HSE06 run on near-interface O vacancy at Al2O3 on cation-terminated In0.5Ga0.5As(001), 5.8 Å into the amorphous Al2O3 from interface 2, the lower cation-terminated (001) face of In0.5Ga0.5As against Al2O3, at a site bonded to 3 Al (remark: one site in one model; shallow levels aren't counted; a nearby site is lower; a lower state of another sort isn't counted; a lower structure may be missing) finished: stable charge across the gap of In0.5Ga0.5As = 2 e